Simulation summary

formula, case, method, remark, result
"W-doped In2O3 (Ia-3, 9.5×10²⁰ cm⁻³, 3.12% of In sites substituted)", "periodic supercell, dopant charge state q = 0, site next to 6 O, undoped r2SCAN cell parameters, site point group 2, SOC not included", TASK on r2SCAN geometries, "not checked against measurements; another form is close in energy, and other methods may prefer it", "Fermi velocity relative to that of the undoped band, corrected for supercell zone folding 0.97; band-unfolding weight on the Fermi surface 97 %; W character of the band at the Fermi surface 0.9 %; contribution of the replaced host atom to the band at the Fermi surface before doping 1.7 %"
"Mo-substituted In2O3 (Ia-3, 6.25% of the In sublattice, dopant concentration 1.9×10²¹ cm⁻³)", "periodic supercell, dopant charge state q = 0, site next to 6 O, undoped r2SCAN cell parameters, site point group -3, SOC not included", LAK on r2SCAN geometries, "not checked against measurements; another form is close in energy, and other methods may prefer it; dopant states pin the Fermi level, so the carrier count is an estimate", "zone-folding-corrected conduction-band group velocity relative to the undoped band's, at the Fermi level that one electron per dopant would give 0.96; Bloch character of the unfolded conduction band at the filling level for one electron per dopant atom 95 %; site-projected CB weight on Mo (at the filling level for 1 electron/dopant) 2.5 %; conduction-band character from the original atom on the dopant site before substitution, at the one-electron-per-dopant Fermi level 3.5 %"
crystalline InP (F-43m) containing 6.25 Se_P impurities per hundred P sites (1.2×10²¹ cm⁻³), "without spin-orbit coupling, r2SCAN+rVV10 cell size and shape kept as before doping, periodically spaced neutral dopants", HSE06 on r2SCAN geometries, not checked against measurements, "Fermi velocity relative to that of the undoped band, corrected for supercell zone folding 1.01; band-unfolding weight on the Fermi surface 86 %; Se character of the band at the Fermi surface 4.9 %; contribution of the replaced host atom to the band at the Fermi surface before doping 2.7 %"
In2O3 (Ia-3) with Lu on 6.25% of the In sites (1.9×10²¹ cm⁻³), "periodic array of neutral dopants, site beside 6 O, at the undoped r2SCAN lattice, site symmetry 2, no spin-orbit coupling", HSE06 on r2SCAN geometries, "not checked against measurements; another form is close in energy, and other methods may prefer it", "zone-folding-corrected conduction-band group velocity relative to the undoped band's, at the Fermi level that one electron per dopant would give 0.99; Bloch character of the unfolded conduction band at the filling level for one electron per dopant atom 97 %; site-projected CB weight on Lu (at the filling level for 1 electron/dopant) 1.4 %; conduction-band character from the original atom on the dopant site before substitution, at the one-electron-per-dopant Fermi level 3.2 %"
ZnO (P63mc) with Ga on 6.25% of the Zn sites (2.6×10²¹ cm⁻³), "periodic array of neutral dopants, at the undoped r2SCAN lattice, no spin-orbit coupling", DFT-r2SCAN, not checked against measurements, "Fermi velocity relative to that of the undoped band, corrected for supercell zone folding 1; band-unfolding weight on the Fermi surface 97 %; Ga character of the band at the Fermi surface 5.0 %; contribution of the replaced host atom to the band at the Fermi surface before doping 2.6 %"
R3m InGaZnO4 with 25% of the Zn atoms replaced by Lu (3.1×10²¹ cm⁻³), "non-SOC calculation, crystal with distinct Ga and Zn layers, ordered array of charge-neutral dopants, undoped lattice constants from r2SCAN", LAK on r2SCAN geometries, not checked against measurements, "Fermi velocity relative to that of the undoped band, corrected for supercell zone folding 1; band-unfolding weight on the Fermi surface 97 %; Lu character of the band at the Fermi surface 2.2 %; contribution of the replaced host atom to the band at the Fermi surface before doping 2.0 %"
ZnO (space group P6_3mc) doped with 8.8×10²⁰ cm⁻³ of Al replacing 2.08% of the Zn atoms, "periodic dopants in charge state q = 0, undoped lattice parameters from r2SCAN, w/o SOC", LAK on r2SCAN geometries, not checked against measurements, "Fermi velocity relative to that of the undoped band, corrected for supercell zone folding 1; band-unfolding weight on the Fermi surface 99 %; Al character of the band at the Fermi surface 0.5 %; contribution of the replaced host atom to the band at the Fermi surface before doping 0.9 %"
"Sn-doped GaN (P63mc, 2.78% of Ga sites substituted, 1.2×10²¹ cm⁻³)", "periodic dopants in charge state q = 0, undoped lattice parameters from r2SCAN, w/o SOC", DFT-r2SCAN, not checked against measurements, "Fermi velocity relative to that of the undoped band, corrected for supercell zone folding 0.93; band-unfolding weight on the Fermi surface 79 %; Sn character of the band at the Fermi surface 8.2 %; contribution of the replaced host atom to the band at the Fermi surface before doping 1.0 %"
bulk InP (F-43m) in which 3.7% of the phosphorus sites are occupied by germanium (impurity density 7.3×10²⁰ cm⁻³), "without spin-orbit coupling, r2SCAN+rVV10 cell size and shape kept as before doping, periodically spaced neutral dopants", DFT-r2SCAN, "not checked against measurements; the mass is rough, as the band is strongly mixed", "Fermi velocity relative to that of the undoped band, corrected for supercell zone folding 0.98"
arsenic-doped 2H-WSe2 (P63/mmc) at a doping concentration of 2.0×10²¹ cm⁻³ (6.25% of Se sites), "layered crystal in bulk form, neutral dopant superlattice, r2SCAN+rVV10 cell parameters of the undoped host, SOC excluded", r2SCAN on r2SCAN+rVV10 geometries, not checked against measurements, "Fermi velocity relative to that of the undoped band, corrected for supercell zone folding 0.98; band-unfolding weight on the Fermi surface 82 %; As character of the band at the Fermi surface 7.4 %; contribution of the replaced host atom to the band at the Fermi surface before doping 1.5 %"
InP (F-43m) with Sn on 3.7% of the In sites (7.3×10²⁰ cm⁻³), "periodic array of neutral dopants, at the undoped r2SCAN+rVV10 lattice, no spin-orbit coupling", HSE06 on r2SCAN geometries, not checked against measurements, "Fermi velocity relative to that of the undoped band, corrected for supercell zone folding 1; band-unfolding weight on the Fermi surface 91 %; Sn character of the band at the Fermi surface 10 %; contribution of the replaced host atom to the band at the Fermi surface before doping 2.2 %"
"Al-substituted In2O3 (Ia-3, 6.25% of the In sublattice, dopant concentration 1.9×10²¹ cm⁻³)", "periodic supercell, dopant charge state q = 0, site next to 6 O, undoped r2SCAN cell parameters, site point group -3, SOC not included", LAK on r2SCAN geometries, "not checked against measurements; another form is close in energy, and other methods may prefer it", "zone-folding-corrected conduction-band group velocity relative to the undoped band's, at the Fermi level that one electron per dopant would give 0.97; Bloch character of the unfolded conduction band at the filling level for one electron per dopant atom 97 %; site-projected CB weight on Al (at the filling level for 1 electron/dopant) 0.8 %; conduction-band character from the original atom on the dopant site before substitution, at the one-electron-per-dopant Fermi level 3.5 %"
bulk SiGe (F-43m) in which 3.7% of the germanium sites are occupied by boron (impurity density 8.7×10²⁰ cm⁻³), "long-range-ordered alloy, regularly spaced neutral dopants, constrained to the pristine r2SCAN cell, no SO coupling", LAK on r2SCAN geometries, not checked against measurements, "Fermi velocity relative to that of the undoped band, corrected for supercell zone folding 0.99; band-unfolding weight on the Fermi surface 99 %; B character of the band at the Fermi surface 1.8 %; contribution of the replaced host atom to the band at the Fermi surface before doping 2.2 %"
"Zr-doped ZnO (P63mc, 2.78% of Zn sites substituted, 1.2×10²¹ cm⁻³)", "periodic dopants in charge state q = 0, undoped lattice parameters from r2SCAN, w/o SOC", TASK on r2SCAN geometries, not checked against measurements, "Fermi velocity relative to that of the undoped band, corrected for supercell zone folding 0.98; band-unfolding weight on the Fermi surface 96 %; Zr character of the band at the Fermi surface 1.3 %; contribution of the replaced host atom to the band at the Fermi surface before doping 1.2 %"
Si (Fd-3m) doped with 1.56 at.% substitutional Ge (7.7×10²⁰ cm⁻³), "periodic dopants in charge state q = 0, undoped lattice parameters from r2SCAN, w/o SOC", LAK on r2SCAN geometries, not checked against measurements, "zone-folding-corrected conduction-band group velocity relative to the undoped band's, at the Fermi level that one electron per dopant would give 1; Bloch character of the unfolded conduction band at the filling level for one electron per dopant atom 99 %; site-projected CB weight on Ge (at the filling level for 1 electron/dopant) 1.9 %; conduction-band character from the original atom on the dopant site before substitution, at the one-electron-per-dopant Fermi level 1.6 %"
3C-SiC (F-43m) with Te on 3.7% of the Si sites (1.8×10²¹ cm⁻³), "periodic array of neutral dopants, at the undoped r2SCAN lattice, site symmetry -43m, no spin-orbit coupling", HSE06 on r2SCAN geometries, "not checked against measurements; another form is close in energy, and other methods may prefer it", "Fermi velocity relative to that of the undoped band, corrected for supercell zone folding 0.96; band-unfolding weight on the Fermi surface 92 %; Te character of the band at the Fermi surface 17 %; contribution of the replaced host atom to the band at the Fermi surface before doping 2.5 %"
SnO2 (P42/mnm) heavily doped with H to 1.1×10²¹ cm⁻³ (2.08% substitution of O), "periodic dopants in charge state q = 0, undoped lattice parameters from r2SCAN, w/o SOC", TASK on r2SCAN geometries, "not checked against measurements; the mass is rough, as the band is strongly mixed", "Fermi velocity relative to that of the undoped band, corrected for supercell zone folding 0.68"
bulk InAs (F-43m) in which 3.7% of the indium sites are occupied by beryllium (impurity density 6.6×10²⁰ cm⁻³), "without spin-orbit coupling, r2SCAN+rVV10 cell size and shape kept as before doping, periodically spaced neutral dopants", TASK on r2SCAN geometries, not checked against measurements, "Fermi velocity relative to that of the undoped band, corrected for supercell zone folding 0.97; band-unfolding weight on the Fermi surface 98 %; Be character of the band at the Fermi surface 0.4 %; contribution of the replaced host atom to the band at the Fermi surface before doping 0.9 %"
R3m InGaZnO4 with 11.1% of the Zn atoms replaced by Si (1.4×10²¹ cm⁻³), "non-SOC calculation, crystal with distinct Ga and Zn layers, ordered array of charge-neutral dopants, undoped lattice constants from r2SCAN", DFT-r2SCAN, not checked against measurements, "Fermi velocity relative to that of the undoped band, corrected for supercell zone folding 0.99; band-unfolding weight on the Fermi surface 95 %; Si character of the band at the Fermi surface 0.5 %; contribution of the replaced host atom to the band at the Fermi surface before doping 1.1 %"
crystalline InAs (F-43m) containing 6.25 Ga_In impurities per hundred In sites (1.1×10²¹ cm⁻³), "without spin-orbit coupling, r2SCAN+rVV10 cell size and shape kept as before doping, periodically spaced neutral dopants", LAK on r2SCAN geometries, not checked against measurements, "zone-folding-corrected conduction-band group velocity relative to the undoped band's, at the Fermi level that one electron per dopant would give 1; Bloch character of the unfolded conduction band at the filling level for one electron per dopant atom 97 %; site-projected CB weight on Ga (at the filling level for 1 electron/dopant) 4.5 %; conduction-band character from the original atom on the dopant site before substitution, at the one-electron-per-dopant Fermi level 3.4 %"
SnO2 (P42/mnm) heavily doped with Nb to 1.1×10²¹ cm⁻³ (4.17% substitution of Sn), "periodic dopants in charge state q = 0, undoped lattice parameters from r2SCAN, w/o SOC", HSE06 on r2SCAN geometries, not checked against measurements, "zone-folding-corrected conduction-band group velocity relative to the undoped band's, at the Fermi level that one electron per dopant would give 0.95; Bloch character of the unfolded conduction band at the filling level for one electron per dopant atom 96 %; site-projected CB weight on Nb (at the filling level for 1 electron/dopant) 0.4 %; conduction-band character from the original atom on the dopant site before substitution, at the one-electron-per-dopant Fermi level 2.3 %"
InGaZnO4 (R3m) with Al on 4% of the Ga sites (4.9×10²⁰ cm⁻³), "crystal with Ga and Zn in separate layers, periodic array of neutral dopants, at the undoped r2SCAN lattice, no spin-orbit coupling", TASK on r2SCAN geometries, not checked against measurements, "zone-folding-corrected conduction-band group velocity relative to the undoped band's, at the Fermi level that one electron per dopant would give 0.99; Bloch character of the unfolded conduction band at the filling level for one electron per dopant atom 100 %; site-projected CB weight on Al (at the filling level for 1 electron/dopant) 0.2 %; conduction-band character from the original atom on the dopant site before substitution, at the one-electron-per-dopant Fermi level 0.8 %"
bulk SiGe (F-43m) in which 3.12% of the silicon sites are occupied by thallium (impurity density 7.3×10²⁰ cm⁻³), "long-range-ordered alloy, regularly spaced neutral dopants, constrained to the pristine r2SCAN cell, no SO coupling", HSE06 on r2SCAN geometries, not checked against measurements, "Fermi velocity relative to that of the undoped band, corrected for supercell zone folding 0.98; band-unfolding weight on the Fermi surface 70 %; Tl character of the band at the Fermi surface 8.4 %; contribution of the replaced host atom to the band at the Fermi surface before doping 1.3 %"
Ge (Fd-3m) doped with 1.85 at.% substitutional Al (8.1×10²⁰ cm⁻³), "periodically doped with neutral impurities, r2SCAN cell parameters from before doping, excluding SOC, CB edge read at the L point", DFT-r2SCAN, not checked against measurements, "Fermi velocity relative to that of the undoped band, corrected for supercell zone folding 0.99; band-unfolding weight on the Fermi surface 96 %; Al character of the band at the Fermi surface 2.1 %; contribution of the replaced host atom to the band at the Fermi surface before doping 1.9 %"
bulk SiGe (F-43m) in which 3.7% of the germanium sites are occupied by indium (impurity density 8.7×10²⁰ cm⁻³), "long-range-ordered alloy, regularly spaced neutral dopants, constrained to the pristine r2SCAN cell, no SO coupling", LAK on r2SCAN geometries, not checked against measurements, "Fermi velocity relative to that of the undoped band, corrected for supercell zone folding 0.97; band-unfolding weight on the Fermi surface 76 %; In character of the band at the Fermi surface 10 %; contribution of the replaced host atom to the band at the Fermi surface before doping 2.2 %"
3C-SiC (space group F-43m) doped with 3.0×10²¹ cm⁻³ Bi occupying 6.25% of the C sites, "periodic dopants in charge state q = 0, undoped lattice parameters from r2SCAN, w/o SOC", TASK on r2SCAN geometries, "not checked against measurements; the mass is rough, as the band is strongly mixed", "Fermi velocity relative to that of the undoped band, corrected for supercell zone folding 1.05"
3C-SiC (space group F-43m) doped with 1.8×10²¹ cm⁻³ B occupying 3.7% of the Si sites, "periodic dopants in charge state q = 0, undoped lattice parameters from r2SCAN, w/o SOC", DFT-r2SCAN, not checked against measurements, "Fermi velocity relative to that of the undoped band, corrected for supercell zone folding 1; band-unfolding weight on the Fermi surface 95 %; B character of the band at the Fermi surface 2.0 %; contribution of the replaced host atom to the band at the Fermi surface before doping 1.0 %"
"In-doped Si3Ge (P-4m2, 1.5×10²¹ cm⁻³, 4.17% of Si sites substituted)", "ordered alloy, periodic array of neutral dopants, site beside 2 Si and 2 Ge, at the undoped r2SCAN lattice, site symmetry mm2, no spin-orbit coupling", TASK on r2SCAN geometries, "not checked against measurements; another form is close in energy, and other methods may prefer it; the mass is rough, as the band is strongly mixed", "Fermi velocity relative to that of the undoped band, corrected for supercell zone folding 0.98"
Ge (Fd-3m) doped with 1.85 at.% substitutional Sb (8.1×10²⁰ cm⁻³), "periodically doped with neutral impurities, r2SCAN cell parameters from before doping, excluding SOC, CB edge read at the L point", HSE06 on r2SCAN geometries, not checked against measurements, "Fermi velocity relative to that of the undoped band, corrected for supercell zone folding 1; band-unfolding weight on the Fermi surface 97 %; Sb character of the band at the Fermi surface 4.5 %; contribution of the replaced host atom to the band at the Fermi surface before doping 1.9 %"
ZnO (P63mc) with Ge on 1.39% of the Zn sites (5.9×10²⁰ cm⁻³), "periodic array of neutral dopants, at the undoped r2SCAN lattice, no spin-orbit coupling", TASK on r2SCAN geometries, not checked against measurements, "Fermi velocity relative to that of the undoped band, corrected for supercell zone folding 1; band-unfolding weight on the Fermi surface 93 %; Ge character of the band at the Fermi surface 2.4 %; contribution of the replaced host atom to the band at the Fermi surface before doping 0.6 %"
Si (Fd-3m) with Al on 0.463% of the Si sites (2.3×10²⁰ cm⁻³), "periodic array of neutral dopants, at the undoped r2SCAN lattice, no spin-orbit coupling", TASK on r2SCAN geometries, not checked against measurements, "Fermi velocity relative to that of the undoped band, corrected for supercell zone folding 0.97; band-unfolding weight on the Fermi surface 90 %; Al character of the band at the Fermi surface 1.7 %; contribution of the replaced host atom to the band at the Fermi surface before doping 0.5 %"
Si (Fd-3m) with Tl on 3.12% of the Si sites (1.5×10²¹ cm⁻³), "periodic array of neutral dopants, at the undoped r2SCAN lattice, no spin-orbit coupling", HSE06 on r2SCAN geometries, "not checked against measurements; the mass is rough, as the band is strongly mixed", "Fermi velocity relative to that of the undoped band, corrected for supercell zone folding 1.01"